zinc-blende GaAs, Ga_{As}-Te_{As} complex, charge 0, spin 1/2, about Cs symmetry, nucleus: As with 4 Ga at 2.43 to 2.49 Å, 3.96 Å from the atom with the most spin, mean of 2 alike / HSE06 hybrid DFT (remark: the isotropic part lacks core polarization; in a test radical the isotropic part was over 25% off the all-electron value) / principal ⁷⁵As hyperfine value (smallest in size): 21.3 MHz / principal ⁷⁵As hyperfine value (middle in size): 21.8 MHz / principal ⁷⁵As hyperfine value (largest in size): 50.7 MHz
In-Zn-O in the amorphous phase (In:Zn at. ratio 2:1), O atom (bonded to 3 In and 1 Zn; 3.15 Å from the defect) at an O vacancy (charge 0; the missing O was bonded to 3 In; nearest metals In at 1.6 Å, In at 2.0 Å, In at 2.1 Å, Zn at 3.6 Å and Zn at 3.6 Å) / LAK on r²SCAN geometries (remark: such values missed their lab check; a learned potential made the glass) / quadrupole coupling C_Q of ¹⁷O: 3.38 MHz
(0001)-oriented β-Si3N4 with 6.0 NH2 and 6.0 NH surface species per nm², those unreacted N-H bonds that were held in place (18 per cell) around the step N-H* + Hf(OMe)4 → N-Hf(OMe)3* + MeOH, 1.5 nm² supercell / finite-field PBEsol (remark: not checked against measurements; the product may have lower forms; each bond is taken as a local mode) / summed infrared intensity of their stretches (after the step, field normal to the surface): 119 km/mol
C(100)-(2×1):H diamond, singly H-terminated dimer atoms, etch step Cl2(g) → 2 Cl (near the surface, with no covalent bond to it), with none of the surface's bonds parted (the first reaction of Cl2 near the C-C dimer bond of (*C)2(*CH)CH), surface unit cell of 1.01 nm² / HSE06-D3(BJ)//r²SCAN+rVV10 with a CCSD(T) cluster correction (remark: not checked against measurements) / adsorption energy before reaction (negative if bound): -0.21 eV
gaseous Hf(OMe)4(thf), name: tetramethoxo(tetrahydrofuran)hafnium / G0W0@ωB97X-D3(BJ)//ωB97X-D3(BJ) (remark: not checked against measurements) / binding energy of occupied level 1 (counted from the highest, with levels of like energy grouped): 9.6 eV / binding energy of occupied level 2 (counted from the highest, with levels of like energy grouped): 9.9 eV / binding energy of occupied level 3 (counted from the highest, with levels of like energy grouped): 10.2 eV / binding energy of occupied level 4 (counted from the highest, with levels of like energy grouped): 10.6 eV / binding energy of occupied level 5 (counted from the highest, with levels of like energy grouped): 11.1 eV / binding energy of occupied level 6 (counted from the highest, with levels of like energy grouped): 12.2 eV
ScAl [Pm-3m], free-standing 0.49 nm thick (111) film, 5 atomic layers, both faces Al-terminated / PBEsol on rescaled r²SCAN geometries (remark: not checked against measurements; partly reconstructed from the ideal cut) / excess energy over the bulk crystal (0 K, surplus atoms referred to Al metal): 0.813 eV/atom / excess energy per nominal surface area (0 K, surplus atoms referred to Al metal): 1.68 J/m²
Ga-Zn-O in the amorphous phase (Ga:Zn at. ratio 1:5), Zn atom (bonded to 4 O; 3.87 Å from the defect) at an O vacancy holding one H (charge +1; as H on metal; the missing O was bonded to 4 Zn; nearest metals Zn at 1.9 Å, Zn at 2.0 Å, Zn at 2.0 Å, Zn at 2.4 Å and Zn at 3.1 Å) / r2SCAN meta-GGA (remark: not checked against measurements; a learned potential made the glass; without the cell's charged background, about 0.2 eV higher per unit of positive charge; with the core hole its sign may differ) / initial-state Zn 1s binding-energy shift (relative to its element's mean in the defect-free film): -0.23 eV / initial-state Zn 1s binding-energy shift (relative to the same atom without the defect): -0.14 eV
the aqueous cleavage of the Si-O bond of Si(CH3)F2-OSiH3 (a cluster model of a low-k organosilicate) by water, 3 further explicit waters, in pure water, associative path / LC-ωPBE-D3(BJ)/SMD//B3LYP-D4 (remark: this method missed its lab check) / Gibbs energy of the reactant complex relative to the separated reactants (25 °C): 24.1 kJ/mol / Gibbs energy of the first transition state relative to the separated reactants (Si-O forms, 25 °C): 48.0 kJ/mol / Gibbs energy of the intermediate relative to the separated reactants (adduct, 25 °C): 44.0 kJ/mol / Gibbs energy of the second transition state relative to the separated reactants (Si-O breaks and 3 H transfers, 25 °C): 70.4 kJ/mol / Gibbs energy of the product complex relative to the separated reactants (25 °C): 29.0 kJ/mol
molybdenum carbide (MoC) [P-6m2, no. 187], Pt_{i} migration / optB86b-vdW on r²SCAN geometries (remark: not checked against measurements) / migration barrier (within the (001) plane): 1.71 eV / migration barrier (in all three dimensions): 3.25 eV / solution energy at the highest saddle (against bulk Pt): 11.41 eV / energy of the true interstitial above the lowest form, where it takes a host atom's site: 1.28 eV / migration barrier as a true interstitial, never resting on a host atom's site: 2.30 eV
bare WC(0001), ending in W, ordered monolayer of the carboxylic acid C9H18O2 (R-COOH → RCOO* + ½ H2, R = octyl), 5.47 molecules per nm², 2 per cell / BEEF-vdW on rev-vdW-DF2 geometries (remark: not checked against measurements) / reaction energy per molecule (from the uncoated surface and the gas, negative if favourable): -2.00 eV / work function of the uncoated surface: 5.09 eV
N2H4 adsorption complex on clean Pd(111), coverage 0.95 × 10¹⁴ cm⁻², molecular state / r²SCAN+rVV10 (remark: this method missed its lab check) / adsorption energy (negative if bound): -1.41 eV
F2/GaN(10-10), clean surface, coverage 1.01 per nm², reacted: split into 2 × F (on Ga), 1 F-F bond opened / rev-vdW-DF2//r²SCAN+rVV10 (remark: not checked against measurements) / reactive adsorption energy from the gas (negative if exothermic): -5.17 eV
OH-terminated α-cristobalite SiO2(101) with 4.9 single Si-OH groups per nm², band of the O-H stretch of weakly hydrogen-bonded OH bonded to Hf and Si (one mode per cell) at the reacting site after the step Al-O-H* + HfCl4 → Al-O-HfCl3* + HCl (earlier: AlMe3 monomer binds at O-H and loses Me as CH4, then H2O replaces the grafted group's Me with OH, releasing CH4 (twice)), 1.6 nm² supercell / rev-vdW-DF2 (remark: such values missed their lab check in r2SCAN+rVV10; the product may have lower forms) / harmonic wavenumber: 3283 cm-1
the aqueous cleavage of the Ti-O bond of Ti(OH)3-OSi(OH)3 (a cluster model of a silicate of Ti) by H3PO4, 3 further explicit waters, etchant at 1 mol/L, a path on which the metal first binds the new group / ωB97M-V/SMD//B3LYP-D4 (remark: this method missed its lab check; includes the metal's uptake of water; the metal may hold too few waters; forms with a further bridge, which can be much lower, were left out) / Gibbs energy of the third intermediate relative to the separated reactants (with the bond whole and a new group other than water on the metal, 25 °C): -8.2 kJ/mol / Gibbs energy of the fourth transition state relative to the separated reactants (Ti-O breaks, 25 °C): 5.2 kJ/mol / Gibbs energy of the product complex relative to the separated reactants (25 °C): -20.6 kJ/mol
Rh [Fm-3m, no. 225], point defect Os_{Rh} / optB86b-vdW on r²SCAN geometries (remark: not checked against measurements) / solution energy (against bulk Os): 0.04 eV
the reaction CCCHCHCO* → CHCHCC* + CO* on Ir(100) / r²SCAN+rVV10//rev-vdW-DF2 (remark: the same calculation in rev-vdW-DF2 missed its lab check) / activation barrier from the adsorbed reactant: 0.30 eV
cubic SiC (3C, F-43m) with 3.12% of the carbon atoms replaced by oxygen (1.5×10²¹ cm⁻³), neutral dopant in a 3m configuration, repeated periodically, cell clamped at the dopant-free r2SCAN lattice, SO coupling ignored / HSE06 on r²SCAN geometries (remark: not checked against measurements) / calculated band gap of the undoped host: 2.223 eV
near-interface Al-O bond (regular, non-defective) in the Al2SiO5/GaN(0001) stack, 1.1 Å into the amorphous Al2SiO5 from interface 2, the N face, (000-1), of GaN against Al2SiO5, total charge 0, reaction: Al-O + H2 → Al-H + H-O / HISS + transition-state theory with a kT/h prefactor (remark: one path at one site in one model; the bonds that change differ from those named; not checked against measurements) / log10 of the zero-point-corrected forward rate per second (at 125 °C): -4.6 / log10 of the zero-point-corrected forward rate per second (at 400 °C): 2.8
cubic GaP, Si_{Ga}-H_{i} complex, charge +1, spin 1/2, about C3v symmetry, nucleus: Ga with 4 P at 2.34 to 2.35 Å, 2.34 Å from the atom with the most spin, mean of 3 alike / DD-PBE0 on HSE06 geometries (remark: this charge is never the stable one; the isotropic part lacks core polarization) / isotropic ⁶⁹Ga hyperfine coupling a: -26.3 MHz / axial ⁶⁹Ga hyperfine coupling b (A∥ = a + 2b): -1.23 MHz
Nd-doped wurtzite AlN with Nd on 4.17% of cation sites, fully relaxed, one Al46Nd2N48 SQS, uniform switching through the layered hexagonal (P6_3/mmc) structure / HSE06 on r²SCAN+rVV10 geometries (remark: not checked against measurements) / switching barrier: 247.6 meV per formula unit
non-crystalline In–Ga–Zn oxide with [In]:[Ga]:[Zn] = 2:1:3, O atom (bonded to 3 In and 1 Zn; 2.83 Å from the defect) at an O vacancy (charge +2; the missing O was bonded to 1 In and 3 Zn; nearest metals Zn at 1.9 Å, Zn at 2.1 Å, In at 2.5 Å, Zn at 2.6 Å and Zn at 3.1 Å) / r2SCAN meta-GGA (remark: not checked against measurements; a learned potential made the glass; without the cell's charged background, about 0.2 eV higher per unit of positive charge; with the core hole its sign may differ) / initial-state O 1s binding-energy shift (relative to its element's mean in the defect-free film): 0.23 eV / initial-state O 1s binding-energy shift (relative to the same atom without the defect): 0.35 eV
diamond cubic Si [Fd-3m, no. 227], Ge_{Si}-Cl_{i} complex, spin magnetic moments of 0 and 1 μB in charge states +1 and 0, respectively / HISS (remark: the pair isn't bound at some charges) / mass-weighted displacement ΔQ between the charge states (+1/0): 3.84 amu^½ Å / largest displacement of an atom between the charge states (+1/0): 0.54 Å
SiHCH3* → CH3* + SiH* on Si/Ti-terminated Ti5Si3(0001) / harmonic transition-state theory on rev-vdW-DF2 (remark: this method missed its lab check on barriers; the program warned about an electronic state; the barrier may be too low, as DFT didn't follow the whole path) / log10 of the forward rate constant in s⁻¹ (200 °C): 3.0 / log10 of the forward rate constant in s⁻¹ (300 °C): 5.0 / log10 of the forward rate constant in s⁻¹ (400 °C): 6.3 / log10 of the backward rate constant in s⁻¹ (300 °C, per site at unit coverages): 0.3
MoO2 adsorbate on Si-terminated Mo3Si(110) bearing 11.8 O atoms nm⁻², 1.35 nm² surface supercell / rev-vdW-DF2 (remark: the surface itself rearranges; the layer rearranges into a higher form than its reference, and a lower one may exist; the layer has a lower arrangement that the search missed) / shortest bond from adsorbate Mo to surface Si: 2.42 Å / shortest bond from adsorbate Mo to surface Mo: 2.80 Å / shortest bond from adsorbate O to surface Si: 1.67 Å / longest Mo-O bond length within the adsorbate: 1.88 Å
RuCp2 adsorbed on hydroxylated monoclinic ZrO2(-111), with 2.3 terminal OH, 2.3 bridging OH and 2.3 H2O per nm², coverage 0.75 × 10¹⁴ cm⁻², molecular state / r²SCAN+rVV10 / shortest nonbonded distance from adsorbate Ru to surface H: 2.59 Å / largest change in Ru-C bond length on adsorption: 0.022 Å
Ga-Zn-O in the amorphous phase (Ga:Zn at. ratio 5:1), O atom (bonded to 2 Ga and 1 Zn; 3.70 Å from the defect) at interstitial H (charge -1; as a hydroxyl; nearest metals Ga at 2.4 Å, Zn at 2.5 Å, Zn at 2.5 Å, Ga at 2.6 Å and Ga at 2.7 Å) / HSE06 on r²SCAN geometries (remark: such values missed their lab check; a learned potential made the glass; metals trap two of the electrons; includes a lasting rearrangement of the glass) / quadrupole coupling C_Q of ¹⁷O: 5.31 MHz
germanium-doped anatase TiO2 (I41/amd), 3.12% Ti-site substitution, 9.1×10²⁰ cm⁻³, neutral dopants in a periodic supercell, undoped r2SCAN lattice parameters, without SOC / r2SCAN meta-GGA (remark: not checked against measurements) / shift of the valence band edge on doping (aligned at the host's cores): 0.005 eV / spectral weight kept by the valence band edge: 99 % / share of the valence band edge on Ge: 0.0 % / shift of the conduction band edge on doping (aligned at the host's cores): 0.043 eV / spectral weight kept by the conduction band edge: 94 % / share of the conduction band edge on Ge: 0.0 %
monoclinic HfO2, S_{O}-W_{Hf} complex, charge -1, spin 3/2, on the O site with 3 Hf at a mean 2.08 Å, about C1 symmetry, nucleus: O with 3 Hf at 2.04 to 2.11 Å, 3.0 Å from the atom with the most spin / r²SCAN on HSE06 geometries (remark: in a test radical the isotropic part was over 25% off the all-electron value) / isotropic ¹⁷O hyperfine coupling a: -7.70 MHz / axial ¹⁷O hyperfine coupling b (A∥ = a + 2b): -1.37 MHz
tantalum nitride (Ta4N5) [I4/m, no. 87], point defect Sn_{i} / RPBE on r²SCAN geometries (remark: not checked against measurements) / solution energy (against bulk Sn): 5.56 eV
1L WSe2 covered by amorphous HfO2, Hf atom (bonded to 6 O at 2.04 to 2.29 Å; 3.4 Å from the defect's centre; 5.1 Å into the amorphous HfO2 from the interface) at interstitial H (charge +1; 6.7 Å into the amorphous HfO2 from the interface) in a stack / HSE06 ΔSCF on HSE06+D3(BJ) geometries (remark: atoms' shifts narrowly missed their lab check; one small model of the interface; includes a wider rearrangement of the stack; the frozen core made Hf's shifts 21% too large in test molecules) / core-level Hf 4f binding-energy shift (relative to the same atom without the defect): 0.15 eV
wurtzite AlN [P63mc], Au on Al's site, net spin 2 μB at charge 0 and 1 μB at charge -1 / HISS (remark: such values missed their lab check) / emission width at 0 K (electron capture at charge 0): 0.43 eV / emission width at 0 K (hole capture at charge -1): 0.42 eV
HfSiO4 [I4_1/amd, no. 141], point defect Gd_{Hf} / DD-RSH-CAM (remark: a lower state may be missing; a charge may not be stable; this method missed its lab check on levels) / emission width at 300 K (electron capture at charge 0): 0.82 eV